DFT results

Compound; Space group; Method; Result
tetragonal TiAg2Al; P4mm; EAM (force field); "modulus of rigidity (Hill average) 25.57 GPa; modulus of elasticity (Hill average) 69.88 GPa; C11 141.4 GPa; C12 53.93 GPa; C13 75.23 GPa; C33 97.49 GPa"
In2GaN3; P-3m1; PBEsol; "modulus of rigidity (Hill average) 97.08 GPa; modulus of elasticity (Hill average) 249.3 GPa; C11 327.7 GPa; C12 149.9 GPa; C13 97.06 GPa"